Calculated properties

With HSE06, we obtain for triclinic manganese(III) metaphosphate (MnP3O9) [P-1] a magnitude of the largest Mn magnetic moment within atomic spheres of 3.29 μB.
With r²SCAN, we obtain for Sr2Pt4Si2As [I-4m2] an electron occupation of the 4p subshell per arsenic atom of 3.9 and an arsenic 4p band centre (filled states only, Fermi level at zero) of -3.64 eV.
With r²SCAN, we obtain for orthorhombic SnGaSc [Cmcm] an absorptive part of the interband relative permittivity at 0.5 eV of 61, an absorptive part of the interband relative permittivity at 0.75 eV of 48, an absorptive part of the interband relative permittivity at 1 eV of 42, an absorptive part of the interband relative permittivity at 1.25 eV of 38, an absorptive part of the interband relative permittivity at 1.5 eV of 31 and an absorptive part of the interband relative permittivity at 2 eV of 22.
With r²SCAN, we obtain for cubic SnCo3B [Pm-3m] an intraband plasma frequency of 4.29 eV, a root-mean-square Fermi velocity of 4.57 ×10⁵ m/s, a product of resistivity and mean free path of 13.4 ×10⁻¹⁶ Ω m² and a spin polarization of the current of 64 %.
Calculations on rhombohedral AlZnAu4Sc2 [R-3m] with r²SCAN yield a wavelength of the reflectance dip of 460 nm and a reflectance at the local minimum of the reflection spectrum of 37 %.
Calculations on trigonal CoMnAs2 [P-3m1] with r²SCAN yield an E_f of -0.34 eV per atom.
Calculations on CaAg2P2 [I4/mmm] with r²SCAN yield a reflectivity for light of wavelength 450 nm of 43 %, a reflectivity for light of wavelength 550 nm of 43 %, a reflectivity for light of wavelength 633 nm of 39 % and a reflectivity for light of wavelength 650 nm of 39 %.
With r²SCAN+U, we obtain for trigonal PuSrLiCl6 [P-31c] a principal EFG component Vzz at the Li site of -0.015 ×10²¹ V/m², a Li quadrupolar asymmetry parameter ηQ of 0.22, an absolute value of eQV_zz/h at the lithium nucleus of 0.015 MHz, a max. NQR freq. (Li) of 0.007 MHz, a principal EFG component Vzz at the Sr site of -0.35 ×10²¹ V/m² and a Sr quadrupolar asymmetry parameter ηQ of 0.15.
Calculations on orthorhombic C7H11LaN10O6 [I2_12_12_1] with r²SCAN+rVV10 yield a m*h,b of 8.3 m₀, a mh* (∥ a) of 8.6 m₀ and an effective hole mass along the crystallographic c axis of 8.9 m₀.
Calculations on triclinic Cs2PdN2O4Cl2 [P-1] with HSE06 yield a calculated direct band gap of 4.14 eV and a calculated band gap in the presence of spin-orbit coupling of 3.95 eV.
Calculations on rhombohedral SnPbAg2Br6 [R-3] with r²SCAN+rVV10 yield an energy separation between the two highest valence bands of 0.61 eV.
With r²SCAN, we obtain for tetragonal Zn2Ir4HfMg [P4/mmm] an intraband plasma frequency of 5.62 eV, a root-mean-square Fermi velocity of 7.51 ×10⁵ m/s, a product of resistivity and mean free path of 12.1 ×10⁻¹⁶ Ω m², a minimum plasma frequency of 5.57 eV, a largest intraband plasma frequency of 5.65 eV and a ρ0λ along the best axis of 11.9 ×10⁻¹⁶ Ω m².